DFT results

An Al interstitial in orthorhombic Ni5Al3 (Cmmm, orthorhombic) (with lattice parameters ordered a < b) was studied in r²SCAN (remark: not checked against measurements; its lowest form is Al on Ni's site plus Ni interstitial; a lower path may exist; the path runs obliquely to this direction), where its migration volume (along c) equals 1.4 Å³ and its Vineyard attempt frequency (along c) equals 43 THz.